Calculated properties

Task: estimate the rev-vdW-DF2 result for atomic C on the stepped (101̄5) facet of Ru (1.0 C atoms/nm², most stable site).
Answer: greatest distance moved by a host atom 0.10 Å and host-lattice strain energy 0.17 eV

Task: estimate the rev-vdW-DF2 result for a subsurface N interstitial in NiSi(010) (Ni/Si termination) (axes b < a < c, the most weakly bound atom of an adsorbed layer of 5.2 N atoms/nm² (3 per cell), with the others left on the surface, most stable site up to 2.15 Å deep).
Answer: max. host atom displacement (combined effect of all N in the cell) 0.85 Å and host-lattice strain energy per cell due to all N atoms 1.94 eV

Task: estimate the rev-vdW-DF2 result for Si-terminated PtSi(011) with subsurface interstitial S (axes b < a < c, 1.3 S atoms/nm², most stable site 2.37 to 4.73 Å deep) (remark: metastable, as a structure with a displaced host atom lies lower).
Answer: greatest distance moved by a host atom 0.96 Å and host-lattice strain energy 3.30 eV

Q: What does rev-vdW-DF2 give for subsurface interstitial O under the Si-terminated NbSi2(10-12) surface (the most weakly bound atom of an adsorbed layer of 9.8 O atoms/nm² (10 per cell), with the others left on the surface, most stable site up to 2.15 Å deep) (remark: the layer reconstructs the surface, and other reconstructions may be lower; metastable, as a structure with another adatom moved lies lower)?
A: The max. host atom displacement (combined effect of all O in the cell) is 1.44 Å and the host-lattice strain energy per cell due to all O atoms is 5.34 eV.